Simulation summary

Compound	Space group	Case	Functional	Remark	Result
hydroxylated m-HfO2(-111) with 2.3 terminal and 2.3 bridging OH groups per nm²	-	band of the symmetric C-H stretch of CH3 bonded to Si (the lower in wavenumber of 2 such; one mode per cell) at the reacting site after the step O-H* + SiMe2(NMe2)2 → O-SiMe2(NMe2)* + HNMe2, supercell cross-section 1.3 nm²	r2SCAN+rVV10	such values missed their lab check in r2SCAN+rVV10; the product may have lower forms	vibrational frequency in the harmonic approximation 2969 cm^-1; band position with Morse anharmonic correction 2841 cm^-1; harmonic frequency with H replaced by D 2139 cm^-1
H-terminated Si(100)-(2×1) (one H per dimer atom)	-	band of the antisymmetric C-H stretch of CH3 bonded to N (one mode per cell) at the reacting site after the step Si-H* + Hf(NEtMe)4 → Si-NEtMe* + HfH(NEtMe)3, supercell cross-section 1.2 nm²	r2SCAN+rVV10	the product may have lower forms	vibrational frequency in the harmonic approximation 3083 cm^-1; band position with Morse anharmonic correction 2949 cm^-1; harmonic frequency with H replaced by D 2283 cm^-1
(101) surface of α-cristobalite SiO2 with 4.9 Q³ silanols/nm²	-	band of the Si-O stretch of OH bonded to Si (mixed with the motion of the slab's own bonds; bend of OH bonded to Si; 3 modes per cell) at the reacting site after the step Hf-O-H* + HfCl4 → Hf-O-HfCl3* + HCl (earlier: HfCl4 binds at O-H and loses Cl as HCl, then H2O replaces the grafted group's Cl with OH, releasing HCl (three times)), supercell cross-section 1.6 nm²	GGA-PBEsol	such values missed their lab check in r2SCAN+rVV10; the product may have lower forms	intensity-weighted mean harmonic frequency 960 cm^-1
4H-silicon carbide	P6_3mc	H in an interstitial position, 4H polytype, charge +1, Cs symmetry, local vibrational mode: the 3rd highest of 3, mostly of atoms other than the defect's H, in a phonon gap	r²SCAN	its lab check passed, but had no case like this	vibrational frequency in the harmonic approximation 682 cm^-1; harmonic frequency with ¹³C replacing one ¹²C atom 1.11 Å from the defect's H 666 cm^-1
β-Si3N4(0001) with 6.0 NH2 and 6.0 NH per nm²	-	band of the scissor of NH2 bonded to Si (5 modes per cell) at the reacting site before the step N-H* + Hf(NEtMe)4 → N-Hf(NEtMe)3* + HNEtMe, 1.5 nm² cell	GGA-PBEsol	such values missed their lab check in r2SCAN+rVV10	intensity-weighted mean harmonic frequency 1444 cm^-1